Ni3Cu2Al (P-3m1), (0001) surface, 12.3 Å film | BEEF-vdW | N(E) within ~0.2 eV of E_F 0.850 states/eV per atom
NbSeTi (P4/nmm), nanosheet, number of layers: 2 | rVV10 | N(E) within ~0.2 eV of E_F 0.662 states/eV per atom